Calculated properties

Ag2Mn3S6 (C2/m)
functional: r2SCAN
remark: without LO-TO splitting
highest zone-center phonon: 333 cm⁻¹